Crystal  Symmetry  System  Functional  Frequency of the lowest Γ-point optical mode (negative values denote imaginary frequencies) [cm⁻¹]
TaAs  P-6m2  +1.5% biaxial strain in the (0001) plane  PBE  233.9